When a Zn atom (bonded to 4 O; 3.22 Å from the defect) at interstitial H (charge -1; as a hydroxyl; nearest metals Zn at 2.4 Å, In at 2.6 Å, In at 2.6 Å, In at 2.9 Å and Zn at 3.2 Å) in low-density a-InGaZnO4 model with ρ = 4.75 g·cm⁻³ is calculated with LAK on r2SCAN geometries (remark: such values missed their lab check; a learned potential made the glass; it may ionize in a larger cell; metals trap two of the electrons, and in HSE06 such forms are almost never as stable as charge +1; the sign means little, as η is near 1), the C_Q(⁶⁷Zn) is 20.4 MHz.